DFT results

Sr2RuNbO6 (P4/mmm), -0.8% biaxial strain in the (110) plane
functional: SevenNet-0 (machine-learned potential)
cell volume per atom: 13.1 Å³ per atom

Ta2CuAl5 (P4/mmm)
functional: PET-MAD-S 1.6 (machine-learned potential)
shear modulus (VRH average): 110.9 GPa
Hill-averaged Young's modulus: 262.7 GPa
elastic stiffness c11: 267.1 GPa
elastic stiffness c12: 103.9 GPa
elastic stiffness c13: 65.02 GPa
elastic stiffness c33: 253.1 GPa

Al₂CuAg (Cm), [001] axis strained uniaxially by +0.8%
functional: DFT (r2SCAN)
electronic density of states near the Fermi level (within about 0.2 eV): 0.307 states/eV per atom
mean Fermi speed: 10.26 10⁵ m/s

L12 Cu₃Pd, under biaxial strain of -1% in the (111) plane
functional: DFT-PBEsol
frequency of the lowest Γ-point optical mode (negative values denote imaginary frequencies): 153.7 cm⁻¹